Computed values

HSE run on orthorhombic ZrNbCu2Sn4 (Cmm2), ordered, space group Cmm2 (remark: doubtful: it includes the strain energy of another functional's geometry) finished: E_form = -0.22 eV per atom
MACE-MPA-0 (machine-learned potential) run on orthorhombic CaMg2NiSe4 (Fmmm) finished: E_form = -1.05 eV per atom
r²SCAN run on rhombohedral ZnAl4Sb4S (R3m) finished: E_form = -0.37 eV per atom
GGA-PBEsol run on monoclinic Ag2CdSiSe2Te2 (Cm) finished: E_form = -0.21 eV per atom
GGA-PBEsol run on orthorhombic TiRu4Al3 (Cmcm) (remark: doubtful: it relaxed to a cell whose proportions differ from the given one's by over 8%) finished: E_form = -0.68 eV per atom
GGA-PBEsol run on CoIr2Ni3Si6 (P4mm) finished: E_form = -0.54 eV per atom
HSE run on orthorhombic aluminum antimonate (Cmcm) finished: E_form = -1.92 eV per atom
PET-OMAD-S (machine-learned potential) run on monoclinic PbMgSSe (P2/m) finished: E_form = -0.82 eV per atom
PET-OMat-S (machine-learned potential) run on monoclinic Y2Ag2Al3 (C2/m) finished: E_form = -0.41 eV per atom
HSE run on monoclinic CuV2Se4 (C2/m) finished: E_form = -0.67 eV per atom
LDA run on trigonal Al6N2P3As (P3m1) finished: E_form = -0.64 eV per atom
r²SCAN+D3(BJ) run on Ca4ZnCu5Al2 (Amm2) (remark: doubtful: it includes the strain energy of another functional's geometry) finished: E_form = -0.20 eV per atom